Calculated properties

HSE06+D3 predicts that MgSb2I2 [R-3m] has a formation enthalpy of -0.65 eV per atom.
r²SCAN+U predicts that Sr2CuTaO6 [I4/m] has a formation enthalpy of -2.69 eV per atom.
r2SCAN meta-GGA predicts that Ba3Y2O6 [I4/mmm] has a formation enthalpy of -3.24 eV per atom.
r2SCAN meta-GGA predicts that CoNi4Be8 [I-42m] has a formation enthalpy of -0.21 eV per atom.